Calculated properties

Task: estimate the DFT (LDA) result for a sheet of SiS (space group Cmc21) (1 layer).
Answer: calculated lowest direct band-gap energy E_dir 0.166 eV

Task: estimate the HISS result for the point defect Ge_Nb in Nb₂O₅ (space group P1̄) (1 in every 8 substituted).
Answer: calculated largest spacing between adjacent energy levels near the Fermi level 4.200 eV, calculated gap between the highest occupied and lowest unoccupied levels 4.200 eV, cell spin magnetic moment 1 Bohr magnetons and largest on-site spin moment 0.835 Bohr magnetons
In the lab, undoped Nb2O5 (amorphous) shows a band gap of 3.4 eV.

Q: What does DFT (LDA) give for Y₄GeBiTe₂ (space group P2/m)?
A: The mean density of states in a window of roughly ±0.4 eV centred on EF is 0.311 states/eV per atom.

Q: What does DFT (r2SCAN) give for Hf₁₅Te₁₀Br₂ (space group Cm) (dopants on nearby sites)?
A: The mean density of states in a window of roughly ±0.4 eV centred on EF is 0.488 states/eV per atom.

Q: What does DFT (LDA) give for L12 AuCu₃ (space group Pm3̄m)?
A: The mean density of states in a window of roughly ±0.2 eV centred on EF is 0.243 states/eV per atom and the average Fermi velocity is 9.068 10⁵ m/s.

Q: What does WC give for TiMoGe (space group Pnma)?
A: The mean density of states in a window of roughly ±0.4 eV centred on EF is 0.562 states/eV per atom.

Q: What does DFT (r2SCAN) give for the point defect Cs_Ba in Ba₂Pd₄CuSn₃ (space group P4̄m2) (1 in every 8 substituted)?
A: The lattice parameter along the a axis is 4.669 Å, the unit cell dimension c is 10.86 Å, the average of the 18 shortest interatomic distances from the doping site is 3.658 Å and the change in average atomic volume is 0.671 %.

Q: What does DFT-PBEsol give for the point defect Ag_Rh in RhCu₂ (space group P3̄m1) (1 in every 9 substituted)?
A: The energy of substitution is 0.46 eV.

Q: What does r²SCAN+D4 give for the (001) face of Ca₃N₂ (space group C2/m) (15.1 Å thin film)?
A: The work function φ is 2.53 eV.

Task: estimate the DFT (r2SCAN) result for the (100) face of Y₂AuSi₂ (space group P4/mbm) (10.2 Å thin film).
Answer: mean density of states in a window of roughly ±0.2 eV centred on EF 0.485 states/eV per atom

Task: estimate the vdW-DF2 result for the point defect In_Al in Ba₂Pd₆AlAs (space group R3̄m) (1 in every 4 substituted) (remark: doubtful: it includes the strain energy of another functional's geometry).
Answer: energy of substitution 1.26 eV

Task: estimate the hybrid DFT (HSE06) result for Pb substituting for Cu (site 2 of 2) in famatinite Cu3SbS4 (space group I-42m) (1 in 12) (remark: doubtful: a missing or small moment may come from starting with too little spin, or none).
Answer: mean density of states in a window of roughly ±0.4 eV centred on EF 0.183 states/eV per atom

Task: estimate the DFT (r2SCAN) result for Sn substituting for Ga (5-fold site) in Sr3Mg3Ga8 (space group C2/m) (1 in 16).
Answer: lattice parameter along the a axis 14.62 Å, b lattice parameter 10.09 Å, unit cell dimension c 4.494 Å, average of the 5 shortest interatomic distances from the doping site 2.838 Å and change in average atomic volume 1.839 %

Task: estimate the DFT-PBEsol result for Ti₃Co₃NiPtAl₂ (space group Cm).
Answer: mean density of states in a window of roughly ±0.4 eV centred on EF 0.819 states/eV per atom, spin polarization around the Fermi energy 3.33 %, largest on-site spin moment 0.698 Bohr magnetons and enthalpy of mixing ΔH_mix from the C2/m end members Ti₃Co₃Pt₂Al₂ and Ti₃Co₃Ni₂Al₂ 1.494 meV/atom

Q: What does DFT-PBEsol give for Ti2GeSi3 (space group Pmm2)?
A: The mean density of states in a window of roughly ±0.2 eV centred on EF is 0.476 states/eV per atom.

Task: estimate the SevenNet-l3i5 (machine-learned potential) result for the point defect Ir_Co⁰ (next to 6 Co and 6 Ir) in Ir₃Co₅ (space group I4/mmm) (supercell of 32 atoms, under iridium-rich conditions).
Answer: E_form -0.15 eV

Task: estimate the SOGGA result for the point defect Sn_Ge in Sc₅Ge₂Te₂ (space group Cmce) (1 in every 8 substituted).
Answer: mean density of states in a window of roughly ±0.4 eV centred on EF 0.820 states/eV per atom

Task: estimate the DFT (r2SCAN) result for Pb₂CN₂Cl₂ (space group C2/m).
Answer: average distance d_avg from Cl to the 14 nearest atoms 3.445 Å

Q: What does DFT (LDA) give for ScZr₃Zn₈ (space group P3m1)?
A: The mean density of states in a window of roughly ±0.4 eV centred on EF is 0.955 states/eV per atom.

Q: What does DFT-PBEsol give for Pt5PdCu6 (space group P2/m)?
A: The mean density of states in a window of roughly ±0.4 eV centred on EF is 1.058 states/eV per atom, the G_VRH is 67.59 GPa, the Hill-averaged Young's modulus is 183.9 GPa, the ν (Hill average) is 0.360, the speed of sound (longitudinal, polycrystalline) is 4.497 km/s and the transverse elastic wave velocity in the polycrystal is 2.101 km/s.

Task: estimate the HISS result for the (110) face of ZnV₂O₆ (space group Amm2) (3.7 Å thin film).
Answer: ionization potential (IP) 9.43 eV

Task: estimate the DFT (r2SCAN) result for the (010) surface of BaSnS3 (space group Pnma) (5.9 Å film).
Answer: electron affinity 3.58 eV

Q: What does SCAN give for Li₂CdSiTe₄ (space group I4̄2m)?
A: The cell volume per atom is 30.3 Å³/atom.

Task: estimate the hybrid DFT (HSE06) result for a neutral Ge-on-Se antisite (site 1 of 3) in Ge6SSe3Te2 (space group P1) (36-atom cell, from the pure elements) (remark: doubtful: it includes the strain energy of another functional's geometry).
Answer: E_form 1.49 eV

Task: estimate the hybrid DFT (HSE06) result for the point defect Se_S (3-fold site) in a sheet of Sc₂S₃ (1 in every 21 substituted).
Answer: electron affinity 4.77 eV

Task: estimate the PET-OMat-S (machine-learned potential) result for Pt₂NiCu₂Al₇ (space group Cm).
Answer: E_f -0.47 eV per atom

Q: What does HSE12s+SOC give for the (110) surface of Li2CaGe (space group Fm-3m) (11.6 Å film) (remark: doubtful: it includes the strain energy of another functional's geometry)?
A: The surface energy γ is 0.78 J m-2.

Task: estimate the hybrid DFT (HSE06) result for the (110) face of PtNi₂CuAl₄ (space group P4mm) (8.2 Å thin film).
Answer: calculated band-gap energy 0.00 eV

Q: What does MACE-MPA-0 (machine-learned potential) give for Mg substituting for Ca (16-fold site) in Ca3Pt2Ga9 (space group C2/m) (1 in 6)?
A: The energy of substitution is 1.67 eV.

Q: What does MACE-MPA-0 (machine-learned potential) give for the (110) face of Hf₃MoRu₂ (space group P4/mmm) (4.5 Å thin film)?
A: The surface energy γ is 1.97 J m-2.

Task: estimate the PET-OMat-S (machine-learned potential) result for the point defect Sn_Sb (site 1 of 2) in In₃GaSb₄ (space group C2) (1 in every 12 substituted).
Answer: energy of substitution 0.08 eV

Task: estimate the DFT-PBEsol result for NaAsS₂ (space group C2/c) (remark: without LO-TO splitting).
Answer: highest-frequency Γ mode without LO–TO splitting 353 cm⁻¹